Simulation summary

Formula  Space group  System  Method  Remark  Result
TiN(100) (clean surface)  -  reaction aniline → NHPh* + H* (by N-H scission, with the H going to the surface's N), 1.16 nm² supercell  optB88-vdW//r2SCAN+rVV10  not checked against measurements  final-state energy with products adsorbed, relative to reactants at infinite separation -0.57 eV
monoclinic HfO2  -  substitutional barium on the hafnium site next to substitutional nitrogen on the oxygen site (Ba_{Hf}–N_{O}), charge state +3, 3-fold coordinated O site, C1 symmetry  RPBE at r2SCAN's lattice  -  ⟨d(N–O)⟩ over 2 O neighbors of the defect N 1.276 angstrom
wurtzite Al0.875Sc0.125N, 180° domain wall, (11-20) wall plane  -  armchair polarity-inversion boundary, single sample of random alloy occupancy over 240 sites  LDA on r2SCAN+rVV10 geometries  not checked against measurements  γDW 267 mJ/m²; average activation energy per unit wall area for moving a flat domain wall by one step 256 mJ/m²
the aqueous equilibrium [Hf(C6H5O7)(OH)(H2O)3] ⇌ [Hf(C6H5O7)(OH)2(H2O)2]⁻ + H⁺  -  ligand, in any protonation state: citrate  r2SCAN-D4/SMD//B3LYP-D4 with 12 explicit outer waters  the same calculation in ωB97M-V/SMD missed its lab check; the method's mean absolute error on like measurements is 2.6 log units  −log Ka at 25 °C 5.6
ZrClBr2⁻ + Br dissociation channel of electron attachment to an isolated ZrClBr3 molecule  -  -  B2GP-PLYP-D3(BJ)//ωB97X-D3(BJ)  not checked against measurements; a ground state's spin is unsure  0 K thermochemical threshold energy 2.94 eV
Hf0.5Zr0.5O2 (polar orthorhombic Pca2₁) doped with Sc on 6.25% of the cation sublattice and charge-balanced by vacancies on 1.56% of O sites  -  ε = +1% (biaxial), (111) film, Hf15Zr15Sc2O63 SQS supercell, uniform P reversal along the tetragonal-mediated path  DFT-LDA  not checked against measurements  activation barrier for ferroelectric switching 39.8 meV per formula unit; end-point energy difference of the switching path (final minus initial) at fixed dopant arrangement 6.1 meV per formula unit; Ps = ΔP/2 along the c axis 50.5 μC/cm²
diamond cubic Si  Fd-3m  Au on Si's site next to interstitial O, charge 0, spin 1/2, about Cs symmetry, nucleus: Si with 1 O at 1.62 Å, 2 Si at 2.33 Å and 1 Au at 2.42 Å, 3.99 Å from the atom with the most spin  PBEsol on HSE06 geometries  the isotropic part lacks core polarization  ²⁹Si Fermi contact term 6.78 MHz; anisotropic ²⁹Si hyperfine constant b (A∥ = a + 2b) 0.71 MHz
a-SiO2 surface, OH coverage 4.1 nm⁻²  -  reaction O-H* + O-SiH3* → (O)2SiH2* + H2 (later ligand exchange; following O-H* + SiH3(NiPr2) → O-SiH3* + HNiPr2; the grafted Si is bonded to one O of the surface), 1.45 nm² surface cell  r2SCAN+rVV10  one patch of a glass that a learned potential made  new Si-O bond length in the product 1.65 angstrom; new H-O bond length in the product 0.96 angstrom